DFT results

Task: estimate the PBEsol+SOC result for PdCo₂Ta in No. 59.
Answer: density of states within about 0.2 eV of the Fermi level 1.049 states/eV per atom, largest spin moment on one atom 0.646 μB and largest orbital moment on one atom, in size 0.046 μB

Q: What does HISS give for TiZrSi in No. 129?
A: The density of states within about 0.2 eV of the Fermi level is 0.582 states/eV per atom.

Q: What does SevenNet-l3i5 (machine-learned potential) give for PtCr₈ in No. 139 (remark: without LO-TO splitting)?
A: The highest zone-center phonon is 342 cm⁻¹.

Q: What does PET-OMat-S (machine-learned potential) give for CoB₂PbO₆ in No. 148?
A: The bulk modulus is 118 GPa.

Task: estimate the LAK result for Ru5Mo3 in P4/mmm (on the lattice of W5Mo3).
Answer: density of states within about 0.2 eV of the Fermi level 0.815 states/eV per atom

Task: estimate the PBEsol result for GaAg₂Au₂ in No. 127 (-1% axial strain in the [110] direction).
Answer: theoretical band gap 0.0 eV

Q: What does SevenNet-0 (machine-learned potential) give for BiLi₂TlCl₆ in No. 148 (remark: without LO-TO splitting)?
A: The highest zone-center phonon is 250 cm⁻¹.

Q: What does vdW-DF2 give for Co₃MoB₂ in No. 191 (cell parameters taken from NbCo₃B₂) (remark: doubtful)?
A: The magnetic moment is 0.0 μB per atom.

Q: What does r2SCAN+SOC give for Tl₂TaTi₃C₂ in No. 156?
A: The density of states within about 0.2 eV of the Fermi level is 0.342 states/eV per atom.

Task: estimate the r2SCAN+D3(BJ) result for Zn₅ZrSc₄ in No. 123.
Answer: formation energy -0.4 eV per atom

Q: What does LDA give for Na₃TeF in No. 221 (+0.5% (001) biaxial strain)?
A: The theoretical band gap is 2.2 eV.

Task: estimate the r²SCAN result for CoTaTi₂ in No. 40 (cell parameters taken from Ti₂TaIr).
Answer: density of states within about 0.2 eV of the Fermi level 1.163 states/eV per atom

Q: What does rev-vdW-DF2 give for Ta₂Sn₂PtS₁₀ in No. 164?
A: The volume is 21 Å³ per atom.

Q: What does AM05 give for FeRhSr₂Si₂ in No. 115 (remark: doubtful: it includes the strain energy of another functional's geometry)?
A: The formation energy is -0.6 eV per atom.

Task: estimate the LDA result for Pt₂CoFe₃ in No. 10.
Answer: density of states within about 0.2 eV of the Fermi level 0.676 states/eV per atom, spin polarisation near the Fermi level -34.49 % and largest spin moment on one atom 2.735 μB

Task: estimate the LDA result for CoBa₂PO₆ in No. 225 (AFM stacking of FM (001) layers).
Answer: magnetic moment 0.0 μB per atom